We ran r²SCAN+SOC on Si substituting for In in La4InGa2 (space group R-3m) (1 in 4) and found that its substitution energy is -0.13 eV.
We ran HSE06 on tin replacing rhodium ($\mathrm{Sn_{Rh}}$) in A15 Nb$_3$Rh (1 in 8) and found that its substitution energy is 1.16 eV.
When cobalt replacing iron ($\mathrm{Co_{Fe}}$) (8-fold site) in Ti$_3$VFe$_4$ (space group P4/mmm) (1 in 16) is calculated with MACE-MPA-0 (machine-learned potential), the substitution energy is 0.00 eV.
We ran r²SCAN+SOC on scandium replacing zirconium ($\mathrm{Sc_{Zr}}$) in Hf$_3$Zr$_3$FeBi$_2$ (space group P31m) (1 in 9) (remark: doubtful: it includes the strain energy of another functional's geometry) and found that its substitution energy is -0.38 eV.
When antimony replacing bismuth ($\mathrm{Sb_{Bi}}$) in Cs$_4$Au$_2$AsBi (space group Amm2) (1 in 4) is calculated with SOGGA (remark: doubtful: it includes the strain energy of another functional's geometry), the substitution energy is -0.31 eV.
When aluminum replacing silicon ($\mathrm{Al_{Si}}$) (5-fold site) in Ca$_2$Pt$_4$GaSi$_3$ (space group C222) (1 in 9) is calculated with r2SCAN, the substitution energy is -0.11 eV.
When P substituting for Se in Pb2SeTe (space group R3m) (1 in 7) is calculated with PBEsol, the substitution energy is 1.72 eV.
When lead replacing strontium ($\mathrm{Pb_{Sr}}$) in Sr$_2$SnO$_4$ (space group P4$_2$/ncm) (1 in 8) is calculated with r2SCAN, the substitution energy is 4.15 eV.
We ran HSE06 on Ag substituting for Sn in 2H-SnS2 (space group P-3m1) (1 in 9) (remark: doubtful: it includes the strain energy of another functional's geometry) and found that its substitution energy is 3.60 eV.
When lanthanum replacing strontium ($\mathrm{La_{Sr}}$) in SrYZn$_2$Ga$_2$ (space group C2/m) (1 in 4) is calculated with PBEsol, the substitution energy is -0.21 eV.
We ran r²SCAN+D3(BJ) on Sb substituting for Hf (site 2 of 3) in Hf3ZrS7Se (space group P3m1) (1 in 12) and found that its substitution energy is 4.79 eV.
When Sn substituting for Co (site 1 of 2) in Co2Si (space group Pnma) (1 in 16) is calculated with PBEsol, the substitution energy is 2.30 eV.
When cadmium replacing zinc ($\mathrm{Cd_{Zn}}$) in ScPt$_6$Zn (space group P4/mmm) (1 in 4) is calculated with r²SCAN+SOC, the substitution energy is 0.61 eV.
When carbon replacing nitrogen ($\mathrm{C_{N}}$) in Ga$_3$AlN$_3$P (space group R3m) (1 in 12) is calculated with PBEsol+D3(BJ) (remark: doubtful: it includes the strain energy of another functional's geometry), the substitution energy is 3.57 eV.
We ran LDA on palladium replacing iridium ($\mathrm{Pd_{Ir}}$) in PuIr$_3$B$_2$ (space group P6/mmm) (1 in 18) (remark: doubtful: it includes the strain energy of another functional's geometry) and found that its substitution energy is 0.57 eV.
When zinc replacing copper ($\mathrm{Zn_{Cu}}$) in AgCuF$_6$ (space group R-3) (1 in 4) is calculated with r²SCAN+rVV10, the substitution energy is -1.01 eV.